reaction Ru(cymene)(tmm)* → Ru(tmm)* + cymene* on Ru(0001) precovered with 1.9 tmm per nm², 1.59 nm² cell, cymene: p-cymene, tmm: trimethylenemethane
functional: rev-vdW-DF2
remark: this method missed its lab check on clean surfaces' barriers; DFT didn't follow the whole path; it binds differently on the clean surface; the clean surface's value is doubtful
coverage-induced shift of the transition-state energy from its clean-surface value, both relative to the gas phase: 1.37 eV

reaction Al(CH3CH(CH2)CH3)3* → Al(CH3CH(CH2)CH3)2* + CH3CH(CH2)CH3* on Al/Ni-terminated NiAl(110) precovered with 3.0 (EtCp) per nm², A = 1.64 nm²
functional: RPBE//rev-vdW-DF2
remark: only an estimate, as no saddle converged; it binds differently on the clean surface
coverage-induced shift of the transition-state energy from its clean-surface value, both relative to the gas phase: 3.43 eV

splitting of surface-bound AlH(CH3)2 into adsorbed Al(CH3)2 and one hydrogen adatom on the aluminum-terminated (110) face of Al3Ti precovered with 6.4 iodine atoms per square nanometer, A = 1.4 nm²
functional: r²SCAN+rVV10//rev-vdW-DF2
remark: the same calculation in rev-vdW-DF2 missed its lab check on clean surfaces' barriers; the layer has a lower arrangement that the search missed; the barrier may be far too high, as the path may not begin at the reactant's lowest pose; counts from the reactant's rearranged layer; the top may be too high, as its layer is in a higher form than the reactant's; it binds differently on the clean surface
coverage-induced shift of the transition-state energy from its clean-surface value, both relative to the gas phase: 0.40 eV

IrF6* → IrF5* + F* on Si-terminated IrSi(011) (b < a < c) with 7.6 Si nm⁻² preadsorbed, A = 1.57 nm²
functional: RPBE//rev-vdW-DF2
remark: the surface itself rearranges; the clean surface's value is doubtful; further bonds break past the saddle; it binds differently on the clean surface
coverage-induced shift of the transition-state energy from its clean-surface value, both relative to the gas phase: -1.44 eV

the reaction NiCl2* → NiCl* + Cl* on Si-terminated NiSi2(111) precovered with 15.6 Ni per nm², 1.15 nm² cell
functional: optB88-vdW//rev-vdW-DF2
remark: the same calculation in rev-vdW-DF2 missed its lab check on clean surfaces' barriers; the clean surface's value is doubtful
coverage-induced shift of the transition-state energy from its clean-surface value, both relative to the gas phase: -0.02 eV

Si3H8(ads) → SiH3SiHSiH3(ads) + H(ads) over Si-precovered (14.4 per nm²) Ru/Si-terminated RuSi(110) of the CsCl type, A = 0.97 nm²
functional: RPBE//rev-vdW-DF2
remark: the surface itself rearranges; the clean surface was searched harder than the layer; it binds differently on the clean surface
coverage-induced shift of the transition-state energy from its clean-surface value, both relative to the gas phase: 2.62 eV

reaction Ru(tmm)(CO)3* → Ru(CH2C(CH)CH2)(CO)3* + H* on Al-terminated RuAl(100) precovered with 14.9 Al per nm², 1.61 nm² cell, tmm: trimethylenemethane
functional: rev-vdW-DF2
remark: this method missed its lab check on clean surfaces' barriers; the surface itself rearranges; the layer is metastable; a lower path, on which other bonds change too, may exist; it binds differently on the clean surface
coverage-induced shift of the transition-state energy from its clean-surface value, both relative to the gas phase: 0.14 eV

the reaction CoCp(CO)2* → Co(cyclo[CCHCHCHCH])(CO)2* + H* on Si-terminated CoSi2(111) precovered with 8.1 Cl per nm², 1.49 nm² cell
functional: optB88-vdW//rev-vdW-DF2
remark: the same calculation in rev-vdW-DF2 missed its lab check on clean surfaces' barriers; the surface itself rearranges; the layer rearranges into a higher form than its reference, and a lower one may exist; it binds differently on the clean surface
coverage-induced shift of the transition-state energy from its clean-surface value, both relative to the gas phase: 2.22 eV

the reaction Rh(EtCp)(chd)* → Rh(cyclo[CH2CHCHCHCHCH])(EtCp)* + H* on Rh(211) precovered with 7.9 NH per nm², 1.78 nm² cell, chd: 1,3-cyclohexadiene
functional: RPBE//rev-vdW-DF2
remark: it binds differently on the clean surface
coverage-induced shift of the transition-state energy from its clean-surface value, both relative to the gas phase: 2.06 eV

the reaction Ni(CH2CHCH2)2* → Ni(CH2CHCH2)(CH2CHCH)* + H* on Ni/Si-terminated NiSi(111) precovered with 2.6 Si per nm², 1.16 nm² cell
functional: optB88-vdW//rev-vdW-DF2
remark: the same calculation in rev-vdW-DF2 missed its lab check on clean surfaces' barriers; the barrier may be too low, as DFT didn't follow the whole path; it binds differently on the clean surface
coverage-induced shift of the transition-state energy from its clean-surface value, both relative to the gas phase: 1.58 eV

reaction Cu(hfac)(vtms)* → Cu(hfac)* + vtms* on Al-terminated θ-CuAl2(001) precovered with 21.9 Cu per nm², 1.83 nm² cell, hfac: hexafluoroacetylacetonate, vtms: vinyltrimethylsilane, SiC5H12
functional: rev-vdW-DF2
remark: this method missed its lab check on clean surfaces' barriers; the surface itself rearranges; counts from the reactant's rearranged layer; the layer is metastable; it binds differently on the clean surface; the clean surface's value is doubtful
coverage-induced shift of the transition-state energy from its clean-surface value, both relative to the gas phase: 0.43 eV

reaction Ir(EtCp)(chd)* → Ir(EtCp)* + chd* on Ir(211) precovered with 5.5 H per nm², 1.82 nm² cell, chd: 1,3-cyclohexadiene
functional: RPBE//rev-vdW-DF2
remark: DFT didn't follow the whole path; the saddle is mainly another motion than the bond's breaking; the clean surface's value is doubtful
coverage-induced shift of the transition-state energy from its clean-surface value, both relative to the gas phase: 2.49 eV

splitting of surface-bound SiH3Cl into adsorbed SiH2Cl and one hydrogen adatom on the silicon-terminated (10-12) face of TaSi2 precovered with 15.7 fluorine atoms per square nanometer, A = 1.53 nm²
functional: r²SCAN+rVV10//rev-vdW-DF2
remark: the same calculation in rev-vdW-DF2 missed its lab check on clean surfaces' barriers; the layer has a lower arrangement that the search missed; the surface itself rearranges; counts from the reactant's rearranged layer; the top may be too high, as its layer is in a higher form than the reactant's; the search may have missed a lower arrangement of the layer; may include a further rebuilding of the surface; the saddle is mainly another motion than the bond's breaking; it binds differently on the clean surface
coverage-induced shift of the transition-state energy from its clean-surface value, both relative to the gas phase: 1.57 eV

the reaction Sc(N(CH3)2)3* → Sc(CH3NCH2)(N(CH3)2)2* + H* on Al/Sc-terminated Al3Sc(111) precovered with 3.4 CH3CH(CH2)CH3 per nm², 2.03 nm² cell
functional: rev-vdW-DF2
remark: this method missed its lab check on clean surfaces' barriers; it binds differently on the clean surface
coverage-induced shift of the transition-state energy from its clean-surface value, both relative to the gas phase: 2.71 eV

the reaction Al(CH3)2Cl* → Al(CH3)Cl* + CH3* on Al/Co-terminated CoAl(110) precovered with 6.6 Cl per nm², 0.91 nm² cell
functional: r²SCAN+rVV10//rev-vdW-DF2
remark: the same calculation in rev-vdW-DF2 missed its lab check on clean surfaces' barriers; the energy of spin polarization is rev-vdW-DF2's; the program warned about an electronic state; the layer rearranges into a higher form than its reference, and a lower one may exist; the slab's lower magnetic state isn't used; it binds differently on the clean surface
coverage-induced shift of the transition-state energy from its clean-surface value, both relative to the gas phase: 1.50 eV

ALD surface step H2* + F* → HF* + H* on Mo(321) with 10.8 nm⁻² of preadsorbed F, A = 1.11 nm²
functional: RPBE//rev-vdW-DF2
remark: it binds differently on the clean surface
coverage-induced shift of the transition-state energy from its clean-surface value, both relative to the gas phase: 1.53 eV